DFT results

formula  space group  observed  functional  theoretical VBM–CBM gap [eV]
TaSCl  R3m, #160  -  r2SCAN+rVV10  0.94
YLiSe2  R-3m, #166  -  an optimally tuned hybrid with spin-orbit coupling  2.79
BaLiCl3  Cmcm, #63  -  DFT-HSE06  5.93
SnRb4O4  P-1, #2  -  r2SCANh  3.64
Ti5Ca5Ge2F38  P-1, #2  -  r2SCAN+U  4.82
c-HfO2  -  HfO2 (monoclinic, P21/c): band gap 5.8 eV  DFT-HSE06  5.43
LuAcCl6  P3  -  DFT-HSE06  6.18
NbLuBa2O6  I4/m, #87  -  r2SCANh  4.41